Crystal, System, Method, Remark, E_vac − E_CBM [eV]
ordered In0.5Ga0.5S, "2D sheet, two monolayers stacked with a 180° twist, sulfur over hollow sites", rev-vdW-DF2, doubtful, 5.20
ZrSeTe, "2D sheet, two monolayers stacked with a 180° twist, tellurium above zirconium", DFT-PBE, doubtful, 5.11
PtSSe, "2D sheet, two monolayers stacked with a 180° twist, selenium above platinum", DFT (LDA), doubtful, 5.35
SbBiSeTe2, 2D sheet, PBE+D3(BJ), doubtful, 4.34
cadmium bromide, 2D sheet, r2SCAN+D3(BJ), -, 3.60
lead(II) bromide, "2D sheet, bilayer, 180° twist, Br above subsurface Br", HSE06@PBE, -, 4.05
WSSe, 2D sheet, HSE06@PBE, doubtful, 3.64
antimony(III) telluride, 2D sheet, DFT-HSE06, -, 4.09
CrPCl, "2D sheet, 2L, θ = 180°, P atop P", r2SCAN+rVV10, doubtful, 6.58
PtO2, "sheet, two layers, turned 180°, O over O", vdW-DF-C09, -, 5.53
MoTe2, sheet, HSE06@PBE, -, 3.43
MoS2, "sheet, two layers, turned 180°, S over Mo", WC, -, 4.29
molybdenum diselenide, "2D sheet, parallel bilayer, Se-on-Se stacking", DFT (LDA), -, 3.92
CoO2, sheet, LDA+U, -, 7.67
zirconium disulfide, "2D sheet, 2L, θ = 180°, S atop S", DFT (LDA), -, 5.75
GeBrI, "2D sheet, two monolayers stacked with a 180° twist, iodine above germanium", rev-vdW-DF2, doubtful, 4.69
ZrSSe, 2D sheet, DFT-HSE06, doubtful, 4.91
tin disulfide, "2D sheet, parallel bilayer, S-on-S stacking", PBE+D3(BJ), -, 5.23
Hf2N2IBr, "2D sheet, two monolayers stacked with a 180° twist, iodine above nitrogen", r2SCAN+rVV10, doubtful, 4.80
hafnium diselenide, "2D sheet, two monolayers stacked with a 180° twist, selenium above hafnium", PBE+D3(BJ), -, 5.57
WSeTe, "2D sheet, two monolayers stacked with a 180° twist, tellurium above selenium", vdW-DF, doubtful, 4.79
cadmium iodide, "2D sheet, parallel bilayer, I-on-I stacking", DFT (LDA), -, 3.99
MoSSe, "2D sheet, bilayer, parallel stacking, S over Mo", PBE+D3(BJ), doubtful, 3.60
BiSbTe3, "2D sheet, bilayer, 180° twist, Te above subsurface Te", PBE+D3(BJ), -, 4.30
Y2Te2Se, "sheet, two layers, turned 180°, Te over Y", revPBE+D3(BJ)-ATM, doubtful, 4.91
GeBiSbSe4, 2D sheet, DFT-HSE06, doubtful, 4.79
bismuth telluride, "2D sheet, two stacked monolayers, same orientation, tellurium above deeper-lying tellurium", rev-vdW-DF2, -, 4.63
cadmium fluoride, "2D sheet, two monolayers stacked with a 180° twist, fluorine above cadmium", PBE+D3(BJ), doubtful, 5.22
ordered In0.5Ga0.5Se, "2D sheet, 2L, θ = 180°, Se atop Se", PBE0@PBE, doubtful, 4.02
InGaSSe, "2D sheet, two monolayers stacked with a 180° twist, selenium above sulfur", HSE06@PBE, doubtful, 4.40
Sb2Se2Te, "2D sheet, two monolayers stacked with a 180° twist, selenium above tellurium", DFT-HSE06, doubtful, 4.07
nickel(II) bromide, "2D sheet, two stacked monolayers, same orientation, bromine above deeper-lying bromine", DFT-PBE, -, 5.18